With PET-OMAD-S (machine-learned potential), we obtain for ZrGeO4 (space group P4/nbm) (+1% biaxial strain in the (001) plane) an energy relative to the unstrained cell of 2.632 meV/atom and a mean in-plane stress, positive in tension of 4.048 GPa.
Calculations on Y2S3 (space group Fddd) (-1% biaxial strain in the (001) plane) with CHGNet 0.3.0 (machine-learned potential) yield an energy relative to the unstrained cell of 0.814 meV/atom and a mean in-plane stress, positive in tension of -0.505 GPa.